Calculated properties

We ran r²SCAN on monoclinic Co2Al9 [P2_1/c] and found that its average volume per atom is 14.7 Å3/atom.
We ran r²SCAN on MgGeAs2 [I-42d] and found that its Ge NQCC (absolute value) is 2.92 MHz, its highest nuclear quadrupole resonance frequency of germanium is 0.486 MHz, its Vzz at the As nucleus is -22.5 ×10²¹ V/m², its η of the EFG at As is 0.74, its As NQCC (absolute value) is 169 MHz and its highest nuclear quadrupole resonance frequency of arsenic is 92.0 MHz.
We ran r²SCAN+rVV10 on triclinic RbSnSe2S [P-1] and found that its m*h (∥ [111]) is 0.63 m_e, its mh* at 13° from [1−11] is 3.3 m_e and its mh* at 16° from [10−1] is 4.5 m_e.
When tetragonal AgBiW2O8 [I-4] is calculated with r²SCAN shifted to the HSE06 gap + spin-orbit coupling, the E_onset (direct absorption, α = 1/μm) is 3.39 eV, the calculated offset of the absorption onset above the band gap is 0.14 eV, the E_onset (direct absorption, α = 10/μm) is 4.46 eV, the direct-transition absorption coefficient α(589 nm) is 0.00 per μm and the ideal solar cell efficiency η (thickness L = 0.5 μm, direct absorption) is 1.7 %.
When hexagonal Ca5P3 [P6_3/mcm] is calculated with r²SCAN, the density ρ is 2.46 g/cm3.
We ran r²SCAN+rVV10 on cubic Sr4SeS3 [Pm-3m] and found that its E_above_hull is 11 meV atom⁻¹, its cohesive energy per atom is 4.92 eV per atom and its density ρ is 3.89 g/cm3.
We ran r²SCAN on monoclinic Na2CeMnSe4 [P2/m] and found that its separation of the two highest valence bands in the VBM spin channel is 0.27 eV.
We ran r²SCAN on tetragonal Hf2TiAg [P4/mmm] and found that its density of states at the Fermi energy including spin-orbit interaction is 0.80 per eV per atom.
We ran r²SCAN on Y3MnAlS7 [P63] and found that its Vzz at the Al nucleus is -0.28 ×10²¹ V/m², its η of the EFG at Al is 0.00, its Al NQCC (absolute value) is 0.994 MHz and its highest nuclear quadrupole resonance frequency of aluminum is 0.298 MHz.
We ran r²SCAN+U on monoclinic BaPu2Cl8 [Cm] and found that its magnetic polarization J is 0.40 T.
When tetragonal In6SnBi [P4/mmm] is calculated with r²SCAN, the σ_abs/V for a small spherical nanoparticle in water at λ = 400–700 nm is 5.9 μm²/μm³ and the σ_abs/V for a small spherical nanoparticle in water at λ = 700–1350 nm is 1.3 μm²/μm³.
We ran r²SCAN on Mg14FeVO16 [Pmmm] and found that its avg. spin mag. moment per Fe (own + induced) is 3.88 μ_B and its avg. spin mag. moment per V (own + induced) is 2.89 μ_B.
We ran r²SCAN+rVV10 on tetragonal Ga2Sn2Bi [P4/mbm] and found that its Vzz at the Ga nucleus is -2.69 ×10²¹ V/m², its η of the EFG at Ga is 0.78, its Ga NQCC (absolute value) is 11.1 MHz, its highest nuclear quadrupole resonance frequency of gallium is 6.10 MHz, its Vzz at the Sn nucleus is 5.84 ×10²¹ V/m² and its η of the EFG at Sn is 0.10.
When orthorhombic Na2CaWF8 [Pmmm] is calculated with r²SCAN+U, the formation energy is -3.22 eV per atom.
When triclinic MoNF3 [P-1] is calculated with r²SCAN+rVV10, the effective mass of electrons is 50.00 m_e.
When MgCoSi2O6 [Pbca] is calculated with r²SCAN+U, the conduction-band density-of-states effective mass is 19 m_e, the effective density of states in the conduction band at 300 K is 2.1e+21 per cm³, the CB1–CB2 separation within the CBM spin channel is 0.00 eV, the mh is 30 m_e, the hole DOS effective mass is 18 m_e and the effective density of states for holes at T = 300 K is 2e+21 per cm³.
When orthorhombic Ho3Co2Ge3 [Cmcm] is calculated with r²SCAN, the elastic constant C44 is 61.7 GPa, the elastic constant C55 is 67.8 GPa and the elastic constant C66 is 76.3 GPa.
We ran r²SCAN on tetragonal RbCr4O8 [I4/m] and found that its Curie temp. is 547 K, its mean-field transition temperature TMF is 847 K, its Weiss temperature is 847 K and its bandwidth of the spin-wave dispersion is 299 meV. In experiments on it, the Curie temperature is 295 K.
When rhombohedral Rb4Sc3PuTe8 [R-3m] is calculated with r²SCAN+rVV10, the magnetic moment is 0.00 Bohr magnetons per atom.
When monoclinic Pt4SnGe [C2/c] is calculated with r²SCAN, the intraband plasma frequency is 5.23 eV, the vF,rms is 9.91 ×10⁵ m/s, the ρ0λ product is 18.5 ×10⁻¹⁶ Ω m², the lowest plasma frequency ωp is 4.62 eV, the ωp,max is 5.54 eV and the ρλ product along the best axis is 16.4 ×10⁻¹⁶ Ω m².
We ran r²SCAN+rVV10 on orthorhombic CsMgPuS3 [Cmcm] and found that its Mg NQCC (absolute value) is 7.40 MHz and its highest nuclear quadrupole resonance frequency of magnesium is 2.13 MHz.
We ran r²SCAN on trigonal VCrAlC [P-3m1] and found that its volume scaling exponent of the magnetic moment is 3.68 and its bulk modulus B is 162 GPa. In experiments on VCrAlC (MAX 211, P63/mmc), the bulk modulus is 219 GPa (anvil cell compression).
When monoclinic Ca2Ir2InGe3 [Cm] is calculated with r²SCAN, the interband ε2 at 0.5 eV is 55, the interband ε2 at 0.75 eV is 34, the interband ε2 at 1 eV is 28, the interband ε2 at 1.25 eV is 22, the interband ε2 at 1.5 eV is 18 and the interband ε2 at 2 eV is 14.
When tetragonal K5AgO2Se [P4/mmm] is calculated with r²SCAN+rVV10, the calculated energy gap is 1.74 eV.